DFT results

[rev-vdW-DF2 on r²SCAN+rVV10 geometries] amorphous SiBCN with 8% H (modelled as Si28B24N54C8H10), reaction Si-N + H2O → Si-OH + H-N of one molecule with one Si-N bond, at one 1.86 Å bond picked for a low transition state, with the attacked Si bonded to 3 N and 1 C, and the leaving N to 3 Si at angles of 107° and 119° to the bond (remark: barely checked against measurements; the glass is a bond-switching model; this glass's gap and easiest reactions may be those of defects; probably about 0.2 eV too low, to judge by coupled cluster on molecules): barrier height ΔE‡ relative to the infinitely separated molecule and glass = -0.53 eV, E_act with respect to the molecule's most favorable state next to the bond = 0.23 eV
[RPBE] Cl substitution for Ti at the (131) TB of C54 TiSi2, one solute per 0.73 nm² of boundary, lattice parameters ordered a < b < c (remark: not checked against measurements; a lower, rearranged form isn't counted): solute-induced change in the work of separation per solute atom in the Rice-Wang model, lowest-energy site on either fracture surface (negative = embrittling) = -4.43 eV